Simulation summary

HSE06 run on Na2AgAuTe2 (Amm2, #38) (remark: doubtful) finished: calculated band gap = 0.22 eV
r2SCAN run on NaTlIn2Cl4 (P2/m) finished: calculated band gap = 1.68 eV
LDA run on ScCu2Co (P4/mmm, #123), at the lattice parameters of ScIr2Co finished: calculated band gap = 0.00 eV
BEEF-vdW run on ordered V3Al0.5Ga0.5 (Amm2, #38) finished: calculated band gap = 0.00 eV